First-principles data

formula  system  method  remark  result
near-interface H interstitial in SiO2/Si(111)  2.0 Å into the amorphous SiO2 from interface 2, bonded to 1 O at charge +1, bonded to 1 H at charge -1, Fermi level at the VBM of Si, against H2 molecules  r2SCAN  one site in one model; not checked against measurements  formation energy, charge state +1 0.78 eV
w-AlN:Sc with Sc at 41.7% of cation sites  (0001) film at -2% biaxial strain, one quasi-random Al28Sc20N48 cell  r2SCAN+rVV10  -  mean atomic charge of Al from Bader analysis 2.49 e; mean atomic charge of Sc from Bader analysis 1.87 e; mean atomic charge of N from Bader analysis -2.23 e